Calculated properties

r2SCAN+U predicts that Cu$_4$MnCl$_6$F (space group F$\bar{4}$3m) has a volume per atom of 22.3 Å^3/atom.

r2SCAN predicts that Nb$_6$InSi (space group Pm$\bar{3}$) has a mean Nb Bader volume of 17.0 Å3, a mean In Bader volume of 20.2 Å3 and a mean Si Bader volume of 19.2 Å3.

r2SCAN+rVV10 gives KCuZrTe$_2$S (space group Cmcm) a main component V$_{zz}$ of the EFG tensor at K of 1.04 ×10²¹ V/m², a η$_Q$(K) of 0.40, an abs(C$_Q$) for K of 1.52 MHz, a frequency of the uppermost K NQR line of 0.779 MHz, a main component V$_{zz}$ of the EFG tensor at Cu of 2.84 ×10²¹ V/m² and a η$_Q$(Cu) of 0.91.

r2SCAN+rVV10 predicts that NiCr2Te2 (space group Ibam) has a calculated energy gap of 0.00 eV.